* wurtzite AlN (P63mc), Ge on Al's site next to Zn on Al's site, charge +1, spin 1/2, about C1 symmetry, nucleus: Zn with 4 N at 1.95 to 2.22 Å, part of the defect, 2.22 Å from the atom with the most spin: r²SCAN on HSE06 geometries (remark: the isotropic part lacks core polarization) ⁶⁷Zn isotropic hyperfine interaction A_iso -43.7 MHz, ⁶⁷Zn anisotropic hyperfine constant b (A∥ = a + 2b) 8.89 MHz